DFT results

Formula	System	Functional	Remark	Total IR intensity of their stretching modes before the reaction step (electric field normal to the surface) [km/mol]
otherwise H-saturated Si(110) surface	cell's unreacted Si-H bonds (7, held in place) around the step SiH2Cl2(g) → SiH2Cl* + Cl* (at two bonded surface atoms (bare Ge and bare Ge)), cell area 1.3 nm²	PBEsol Born charges	not checked against measurements; rough, from few k-points	49